Calculated properties

Al1 In5 P3 Sb3 in Cm, Sb-site Sn (Sn_Sb) (next to 4 In), 1 in 9 by DFT-r2SCAN (remark: doubtful) → energy of substitution 0.94 eV